Computed values

Q: What does LAK on r2SCAN geometries give for an O atom (bonded to 2 In and 2 Ga; 2.85 Å from the defect) at interstitial H (charge -1; as H on metal; nearest metals Ga at 1.7 Å, Ga at 1.9 Å, In at 3.3 Å, Ga at 3.4 Å and Ga at 3.4 Å) in amorphous In-Ga-O with In:Ga = 1:2 (remark: such values missed their lab check; a learned potential made the glass; usually not the lowest form at this charge)?
A: The C_Q (e²qQ/h) of ¹⁷O is -2.97 MHz.

Q: What does r²SCAN give for a near-interface C dangling-bond defect (three Si neighbors) in the polar-face SiO₂/4H-SiC stack after substitution of Al for the undercoordinated atom (0.9 Å deep in 4H-SiC, interface 2, C-face (0001̄) 4H-SiC/SiO₂) (remark: one site in one model; a metastable level in HSE06; includes a wider rearrangement of the stack; its depth differs with its charge; the same calculation in HSE06 missed its lab check)?
A: The ε(+4/+3) − E_VBM, 4H-SiC is 0.06 eV and the ε(+3/+2) − E_VBM, 4H-SiC is 0.30 eV.

Task: estimate the r2SCAN+rVV10 result for the reaction Zn(C2H5)2(g) → ZnC2H5* + C2H5* (dissociative adsorption; ZnC2H5 goes to the As atom and C2H5 to the Ga atom) at two top atoms that face each other across a trough (bare Ga and bare As) on clean (110)-oriented GaAs surface (1.35 nm² slab cell) (remark: this method missed its lab check on barriers).
Answer: forward reaction barrier from the adsorbed state 0.06 eV, relative energy of the transition state (zero = separated reactants) -0.94 eV, activation energy for the back reaction 0.22 eV and E_a,overall (largest energy increase from any state to a later one) 0.06 eV

Task: estimate the r2SCAN+rVV10 result for the band of the Mo-O stretch of OH bonded to Mo (mixed with the torsion of OH bonded to Mo; 2 modes per cell) at the reacting site after the step O-MoOCl3* + H2O → O-MoOCl2(OH)* + HCl (earlier: MoOCl4 binds at O-H and loses Cl as HCl) on SiO₂(101) (α-cristobalite, 4.9 single silanols/nm²) (lateral cell size 1.6 nm²) (remark: such values missed their lab check in r2SCAN+rVV10; the product may have lower forms; less sure, as it couples to atoms that were held).
Answer: min. harmonic freq. in the band 759 cm^-1, maximum harmonic wavenumber among the band's modes 786 cm^-1, harmonic frequency (E ⊥ surface) 770 cm^-1 and harmonic wavenumber ν̃ probed by an in-plane electric field 761 cm^-1

Task: estimate the binary-encounter-Bethe (BEB) theory on Hartree-Fock orbitals with an ωB97M-V threshold result for gaseous pyrazine (remark: not checked against measurements).
Answer: total electron ionization cross section at 10 eV 0.0339 Å², total electron ionization cross section at 12 eV 0.544 Å² and total electron ionization cross section at 15 eV 1.56 Å²

Q: What does LDA on r2SCAN+rVV10 geometries give for a shorted capacitor of polar (Pca21) Hf0.5Zr0.5O2 (111) between Pt(111) electrodes (6 cation planes thick, ordered alloy, fcc Pt strained to fit the film, abrupt single-domain model, polarization counted from cubic fluorite, with 1 O removed for each outermost cation at its top interface, polarized toward the top interface) (remark: not checked against measurements; an electrode reconstructed; the film became polar in the plane at an interface; an electrode reconstructed in the reference capacitor)?
A: The top-interface CBO shift from the stoichiometric-interface value is -1.07 eV.

Task: estimate the PBEsol result for layered hexagonal (held flat) Al0.75Sc0.25N with P on 4.17% of the anion sites (stress-free, one quasi-random Al36Sc12P2N46 cell) (remark: not checked against measurements).
Answer: a-axis length 3.426 angstrom and unit-cell edge c 4.323 angstrom

Task: estimate the r²SCAN result for CdS (space group F-43m) (in tension along [110], other stresses relaxed).
Answer: true stress σ at a tensile strain of 1% 0.49 GPa, true stress σ at a tensile strain of 2.5% 1.21 GPa, true stress σ at a tensile strain of 5% 2.29 GPa, true stress σ at a tensile strain of 7.5% 3.27 GPa, true stress σ at a tensile strain of 10% 4.12 GPa and true stress σ at a tensile strain of 12.5% 4.80 GPa

Q: What does HSE06 give for Ti_Al–Hf_Al in AlN (charge +1, spin 1/2, about Cs symmetry, nucleus: Al with 4 N at 1.86 to 1.89 Å, 3.24 Å from the atom with the most spin, mean of 2 alike) (remark: the isotropic part lacks core polarization)?
A: The smallest-magnitude principal component of A(²⁷Al) is 3.19 MHz, the ²⁷Al principal hyperfine constant A_ii (middle in magnitude) is 4.01 MHz and the ²⁷Al principal hyperfine constant A_ii (largest in magnitude) is 5.78 MHz.

Task: estimate the r2SCAN+rVV10 result for the reaction O-H* + SiI4 → O-SiI3* + HI (first ligand exchange) on monoclinic HfO₂(1̄11) hydroxylated to 2.3 terminal OH/nm² and 2.3 bridging OH/nm² (periodic cell with a 1.31 nm² cross section) (remark: the reference surface relaxed to a lower form; the surface rearranged as it relaxed).
Answer: top of the slab's occupied states referenced to vacuum before the step -6.82 eV, vacuum-referenced LUMO level of the slab prior to the reaction -2.02 eV, energy of the slab's highest occupied state with respect to vacuum after reaction and desorption of any gaseous byproduct -6.84 eV and E_LUMO of the reacted slab vs. vacuum (any gas-phase product removed) -2.99 eV

Q: What does TASK on r2SCAN+rVV10 geometries give for a wurtzite-type Al₀.₆₇Sc₀.₃₃N(0001) capacitor with Ti-terminated TiN(111) electrodes at zero bias (8 cation monolayers, minority cation in zigzag chains, rock-salt TiN adapted to the film's in-plane lattice, sharp single-domain model, top contact with its interfacial metal plane replaced by Ta, polarization pointing from the bottom interface toward the top) (remark: not checked against measurements; the electrode is strained by up to 5.6%)?
A: The change of the top interface's conduction-band barrier relative to the unmodified interface is -0.24 eV.

Task: estimate the r2SCAN ΔSCF on r2SCAN+rVV10 geometries result for a surface Cu atom (bonded to H and 7 Cu; level with the adsorbate-free surface's top heavy atom; one of 2 alike) beside the adsorbed product of the step N2H4 → NHNH2* + H* (N2H4 dissociates at a bond to H) on adsorbate-free Cu(110) (adsorbate coverage of 0.93 per nm²) (remark: the product may have lower forms).
Answer: Cu 2p3/2 BE (vs. E_F, one-point calibration to experiment) 932.60 eV, ΔBE(Cu 2p3/2) vs. the substrate peak -0.20 eV, Cu 2p3/2 XPS shift due to initial-state effects, measured from the substrate's own peak -0.39 eV and Cu 2p3/2 final-state shift vs. the substrate line 0.19 eV

Q: What does DD-r2SCAN give for the Va_Ti defect in rutile TiO₂ (space group P4₂/mnm) (overall spin moment 1 μB when the defect charge is -1, 0 μB when it is -2, metastable arrangement when it is -2) (remark: one charge is never the lowest (negative U); depends on the cell's size)?
A: The configuration-coordinate difference ΔQ between the q = -1 and q = -2 equilibrium geometries is 3.14 amu^½ Å and the largest atomic displacement between the -1 and -2 charge states is 0.22 angstrom.

Task: estimate the transition-state theory on HSE06-D3(BJ)//r2SCAN+rVV10 with a ωB97M-V cluster correction result for the etch step (*Ge)Ge(OH)3 + H2O(g) + NH3(g) → *GeH + Ge(OH)4(g) + NH3(g) (H2O breaking the last Ge-Ge back bond, with NH3 as the proton's relay; once the site has reacted with 2 H2O) on H-terminated Ge(110) (one H per surface Ge atom) (periodic slab with a lateral area of 1.36 nm²) (remark: r2SCAN+rVV10 missed its lab check on barriers; this method's largest rise lies between other states).
Answer: log10 of the rate constant in s⁻¹ for reaction from the adsorbed state at 25 °C -2.8, log10 of the rate constant in s⁻¹ for reaction from the adsorbed state at 250 °C 3.6 and log10 of the rate constant in s⁻¹ for reaction from the adsorbed state at 600 °C 7.1

Task: estimate the ωB97M-V//ωB97X-D3(BJ) result for gaseous TiCl3(NCMe) (name: (acetonitrile)trichlorotitanium) (remark: not checked against measurements).
Answer: adiabatic electron affinity (AEA) for forming the rearranged anion 2.20 eV

Q: What does HSE06 on r2SCAN geometries give for a Ga atom (bonded to 4 O; 3.56 Å from the defect) at interstitial H (charge -1; as H on metal; nearest metals Zn at 1.7 Å, Zn at 1.7 Å, Zn at 3.1 Å, Zn at 3.1 Å and Zn at 3.3 Å) in In-Ga-Zn oxide (amorphous, 1:3:6 metal atomic ratio) (remark: such values missed their lab check; a learned potential made the glass; usually not the lowest form at this charge)?
A: The nuclear quadrupole coupling constant C_Q of ⁷¹Ga is 18.8 MHz.

Task: estimate the G0W0@ωB97X-D3(BJ)//ωB97X-D3(BJ) result for gaseous Ir(chd) (name: (1,3-cyclohexadiene)iridium) (remark: not checked against measurements).
Answer: binding energy of occupied level 1, counted from the highest, with levels of like energy grouped 6.1 eV, binding energy of occupied level 2, counted from the highest, with levels of like energy grouped 7.4 eV, binding energy of occupied level 3, counted from the highest, with levels of like energy grouped 7.6 eV, binding energy of occupied level 4, counted from the highest, with levels of like energy grouped 7.9 eV, binding energy of occupied level 5, counted from the highest, with levels of like energy grouped 8.1 eV and binding energy of occupied level 6, counted from the highest, with levels of like energy grouped 8.4 eV

Task: estimate the r²SCAN result for an O atom (bonded to 3 In and 1 Ga; 2.83 Å from the defect) at an O vacancy (charge +2; the missing O was bonded to 2 In, 1 Ga and 1 Zn; nearest metals Ga at 1.6 Å, Zn at 2.1 Å, In at 2.6 Å, In at 2.8 Å and Zn at 3.4 Å) in In-Ga-Zn oxide (amorphous, 2:1:2 metal atomic ratio) (remark: not checked against measurements; a learned potential made the glass; without the cell's charged background, about 0.2 eV higher per unit of positive charge; with the core hole its sign may differ).
Answer: initial-state O 1s core-level shift (CLS) from the mean O binding energy in the defect-free film 0.00 eV and initial-state O 1s core-level binding energy shift relative to the same atom in the defect-free structure 0.21 eV

Q: What does ωB97X-D3(BJ) give for the reactant complex of the gas-phase ligand exchange Hf(N(CH3)2)3Cp + AlCl3 → Hf(N(CH3)2)3Cl + AlCpCl2 (singlet)?
A: The distance between the Hf and C atoms whose bond is broken in the reaction is 2.49 angstrom, the MBO of the Hf–C bond that breaks in the reaction is 1.86, the distance between the Al and Cl atoms whose bond is broken in the reaction is 2.18 angstrom, the MBO of the Al–Cl bond that breaks in the reaction is 0.86, the Hf-Cl bond distance (bond that forms during the reaction) is 2.83 angstrom and the Mayer bond order of the new Hf–Cl bond made by the reaction is 0.37.

Task: estimate the r2SCAN+rVV10 on rev-vdW-DF2 geometries result for an ordered monolayer of the carboxylic acid C7H5F9O2 (R-COOH → RCOO* + ½ H2, R = 1H,1H,2H,2H-perfluorohexyl) on bare W(110) (remark: not checked against measurements; a small difference, which magnifies errors; at one density or more, a carboxylate has bent over, and binds through its carbon too).
Answer: incremental reaction energy per added molecule (2.36 → 2.83 nm⁻², negative if exothermic) -1.9 eV and incremental reaction energy per added molecule (2.83 → 3.54 nm⁻², negative if exothermic) -3.3 eV

Q: What does PBEsol on r2SCAN geometries give for Ga_W in a-W₃₉Si₂₃N₃₈ (mean value over the sites sampled) (remark: not checked against measurements; a learned potential made the glass)?
A: The substitution energy with bulk Ga and bulk W as reference states is 0.45 eV.

Task: estimate the HSE06 result for Nᵢ–Sc_Ga in GaN (charge +2, spin 1/2, about Cs symmetry, nucleus: Ga with 4 N at 1.92 to 1.97 Å, 4.68 Å from the atom with the most spin, mean of 2 alike) (remark: the isotropic part lacks core polarization).
Answer: isotropic hyperfine parameter a(⁶⁹Ga) 3.69 MHz and ⁶⁹Ga anisotropic hyperfine parameter b (A∥ = a + 2b) 0.76 MHz

Task: estimate the LAK on r2SCAN geometries result for a Zn atom (bonded to 5 O; to 4 O without the defect; 2.69 Å from the defect) at interstitial H (charge -1; as a hydroxyl; nearest metals Zn at 2.4 Å, Zn at 2.7 Å, Zn at 2.7 Å, In at 2.8 Å and In at 2.9 Å) in amorphous In-Zn-O with In:Zn = 2:1 (remark: such values missed their lab check; a learned potential made the glass; it may ionize in a larger cell; metals trap two of the electrons, and in HSE06 such forms are almost never as stable as charge +1; includes a lasting rearrangement of the glass).
Answer: ⁶⁷Zn quadrupole coupling constant (C_Q) 9.3 MHz

Task: estimate the RPBE on r2SCAN geometries result for Ru migration by the interstitial mechanism in HfC (space group Fm-3m) (remark: not checked against measurements).
Answer: migration barrier in all three dimensions 0.81 eV and solution energy at the highest saddle point, relative to bulk Ru 9.15 eV

Task: estimate the TASK on r2SCAN+rVV10 geometries result for HfS₂(P-3m1):Re_Hf 4.17%, 6.2×10²⁰ cm⁻³ (layered crystal in bulk form, neutral dopant superlattice, r2SCAN+rVV10 cell parameters of the undoped host, SOC excluded) (remark: not checked against measurements).
Answer: average energy of the majority-spin Re d states in the valence band relative to the VB edge -0.12 eV, bottom of the majority-spin Re d level in the valence band (above the valence band edge) -0.26 eV, upper edge of the Re d states within the valence band in the majority-spin channel, referred to the VBM 0.01 eV, electron occupancy of the resonant majority-spin Re d level in the valence band 100 % and share on Re of the majority-spin Re d level in the valence band 42 %

Q: What does harmonic transition-state theory on r2SCAN+rVV10//rev-vdW-DF2 give for the reaction Ir(cyclo[CCH2CH2CHCHCH2CH2CH])(Cp)* → Ir(Cp)* + cyclo[CCH2CH2CHCHCH2CH2CH]* on Ir(100) (remark: the same calculation in rev-vdW-DF2 missed its lab check on barriers; an adsorbate's ring lies on the surface, and has nearly left its metal; the saddle is mainly another motion than the bond's breaking; further bonds break past the saddle)?
A: The log10(k_f/s⁻¹) at 200 °C is 2.8, the log10(k_f/s⁻¹) at 300 °C is 4.8 and the log10(k_f/s⁻¹) at 400 °C is 6.2.

Q: What does r²SCAN give for a Zn atom (neighbours O at 1.94, 1.95 and 1.98 Å; nearest metal Ga at 3.01 Å; 1.77 Å from the defect) at an O vacancy (charge +1; the missing O was bonded to 2 Ga and 1 Zn; nearest metals Ga at 1.6 Å, Zn at 1.8 Å, Ga at 3.1 Å, Zn at 3.3 Å and Ga at 3.5 Å) in amorphous Ga-Zn-O with Ga:Zn = 2:1 (remark: not checked against measurements; a learned potential made the glass; the isotropic part lacks core polarization; this form is never the stable one in HSE06)?
A: The ⁶⁷Zn isotropic hf coupling is 186 MHz, the smallest-magnitude principal value of the ⁶⁷Zn hyperfine tensor is 179 MHz, the intermediate-magnitude principal value of the ⁶⁷Zn hyperfine tensor is 181 MHz and the largest-magnitude ⁶⁷Zn A-tensor principal component is 199 MHz.

Q: What does HSE06+D3(BJ)//r2SCAN+rVV10 give for the clean MgO(100) surface with an adsorbed Nb_4 cluster (adsorbed without reacting with the surface) (remark: the same calculation in r2SCAN+rVV10 missed its lab check)?
A: The heaped or upright minus flat-lying energy difference is 1.71 eV.

Q: What does LAK on r2SCAN geometries give for AlSb (F-43m) with O on 3.12% of the Sb sites (5.4×10²⁰ cm⁻³) (periodic array of neutral dopants, at the undoped r2SCAN+rVV10 lattice, site symmetry 3m, no spin-orbit coupling) (remark: not checked against measurements)?
A: The total magnetic moment per dopant is 1 μ_B, the site-projected magnetic moment of O is 0.04 μ_B and the magnetization on the sites adjacent to O is 0.17 μ_B.

Q: What does r²SCAN give for wurtzite ZnO with Ge on 4.17% of the cation sites and compensating vacancies on 4.17% of the cation sites (stress-free, one quasi-random Zn44Ge2O48 cell, uniform polarization reversal through the layered hexagonal structure) (remark: the same calculation in r2SCAN+rVV10 missed its lab check; real films switch at far lower fields)?
A: The intrinsic switching field from the maximum slope of the energy path, forward is 16.3 MV/cm and the backward-switching intrinsic E_c, from the steepest gradient of the energy–polarization path is 16.3 MV/cm.

Q: What does r²SCAN give for an O atom (of a hydroxyl; neighbours In at 2.12 Å (which has 6 O), In at 2.12 Å (6 O); H at 0.966 Å; 0.97 Å from the defect) at interstitial H (charge +1; as a hydroxyl; nearest metals In at 2.5 Å, In at 2.5 Å, Ga at 2.5 Å, Ga at 2.5 Å and In at 2.9 Å) in amorphous In-Ga-Zn oxide (In:Ga:Zn = 2:1:1) (remark: such values missed their lab check; a learned potential made the glass)?
A: The C_Q (e²qQ/h) of ¹⁷O is -6.38 MHz and the quadrupolar asymmetry parameter η_Q is 0.13.

Q: What does HISS give for a threefold-coordinated Si atom with one dangling bond and three O neighbours, near the interface between SiO₂ and Si₀.₇₅Ge₀.₂₅(110) strained to the Si lattice (4.3 Å into the amorphous SiO2 from interface 2, total charge 0, reaction: Si-H + H2O → Si-OH + H2) (remark: one path at one site in one model; may include a change elsewhere in the stack; not checked against measurements)?
A: The IS energy vs. isolated neutral passivated site + H₂O(g) is 0.49 eV, the TS energy vs. isolated neutral passivated site + H₂O(g) is 1.51 eV and the relative energy of the final state (zero = neutral passivated site alone + H₂O gas) is -0.78 eV.